Calculated properties

crystal, space group, case, functional, remark, theoretical energy gap [eV]
Cu2Hf(11-20) surface, P6/mmm, 8.4 Å thick layer, HSE03, -, 0.0
Sc4HfAl2, R-3m, -, SOGGA, -, 0.0
As2Ge2KNa, -, "(11-20)-oriented film, t ≈ 8 Å, outermost Na atoms replaced with Li", HSE12s, "doubtful: the cells may differ in a second way, such as a distortion that only some of them made, so their differences needn't come from the stated change", 1.1
BaGe2YZn2(11-20) surface, P-3m1, 8.5 Å thick layer, DFT-HSE06, -, 0.0
GeLa4Sb(001) surface, P21/m, 8.6 Å thick layer, HSEsol, -, 0.0
Cl6GeScTl, -, "(11-20)-oriented film, ≈10-Å-thick layer with the outermost Cl substituted by I, indices in the ordered crystal's lattice basis", DFT-HSE06, -, 4.0
AgO2Pt(110) surface, C2/m, 8.8 Å thick layer, DFT-HSE06, -, 0.6
Nb8Fe, Fmmm, -, DFT-r2SCAN, -, 0.0
MoV3, Fm-3m, -, HISS, -, 0.0
HfMgPt2Sr(100) surface, I-4m2, 8.7 Å thick layer, DFT-HSE06, -, 0.0
CdMgSe3Zn, P63mc, -, DFT-HSE06, -, 2.1
Ir4MgSc5, P4/mmm, -, HISS, -, 0.0